First-principles data

| crystal | symmetry | theory | magnetic moment [μB per atom] |
|---|---|---|---|
| Y$_2$CO | I4$_1$/amd | r²SCAN | 0.00 |
| LiCu$_2$O$_4$ | Fd$\bar{3}$m | r²SCAN | 0.43 |
| Nb$_{15}$Mn$_{16}$Si | Fm$\bar{3}$m | r²SCAN | 0.00 |
| Zn$_3$C$_4$H$_4$Cl$_6$ | P$\bar{1}$ | r²SCAN | 0.00 |
| YScCu$_4$ | F$\bar{4}$3m | r²SCAN | 0.00 |
| V2O5 | P42/mbc | r2SCAN+U | 0.00 |
| Co$_{16}$Al$_{15}$B | Cmmm | r²SCAN | 0.00 |
| Ta2TcB2 | Pmmn | r²SCAN | 0.00 |